First-principles data

| Compound | Case | Theory | Remark | Al 2p3/2 binding energy (referenced to the vacuum level of the adsorbate-free surface, calibrated to one measured line) [eV] |
|---|---|---|---|---|
| bare α-Al2O3(0001) | surface Al atom (bonded to 5 O; 1.5 Å below the adsorbate-free surface's top heavy atom) beside the adsorbed product of the step BCl3 → BCl2* + Cl*, coverage 0.73 per nm² | r2SCAN ΔSCF on r2SCAN+rVV10 geometries | its lab check passed, but had no case like this; its calibration, in a metal, may not carry over; the product may have lower forms | 78.81 |
| bare AlN (10-10) substrate | surface Al atom (bonded to H and 3 N; 0.1 Å above the adsorbate-free surface's top heavy atom) beside reacted SiH3(NiPr2) (split into C6H16NSi (on Al and N) and H (on Al)), surface coverage 1.08 nm⁻² | PBEsol ΔSCF on r2SCAN+rVV10 geometries | its lab check passed, but had no case like this; its calibration, in a metal, may not carry over; other products may be lower | 78.00 |